compound & symmetry & functional & cell parameter a [Å] & b-axis lattice constant [Å] & cell parameter along the c axis [Å] & lattice parameter β (conventional cell) [deg] \\
\hline
Li4TiCr3O8 & C2/m & PBE+U & 10.18 & 5.958 & 5.945 & 124.9 \\